Task: estimate the HSE06@PBE result for H3AlS3 (P212121).
Answer: calculated band gap 3.77 eV

Q: What does revPBE give for Au1 In1 Sn3 (Cc, no. 9) (+1% biaxial (100) strain at constant perpendicular cell length)?
A: The calculated band gap is 0.00 eV.

Q: What does HSE06@PBE give for ordered ZnS0.625Se0.375 (P3m1, no. 156)?
A: The calculated band gap is 2.50 eV.

Task: estimate the DFT (r2SCAN) result for Bi3 Cs5 Sr2 (I4/mmm, no. 139).
Answer: calculated band gap 0.28 eV